{"formula": "Mg/Zr co-substituted wurtzite AlN with cation-site fractions of 16.7% Mg and 16.7% Zr", "case": "(0001) film, 0% epitaxial strain, one Al₃₂Mg₈Zr₈N₄₈ SQS supercell, single-domain state", "xc": "r2SCAN", "remark": "the same calculation in r2SCAN+rVV10 missed its lab check", "clamped-film piezoelectric coefficient d33,f along the film normal [pm/V]": 9.78}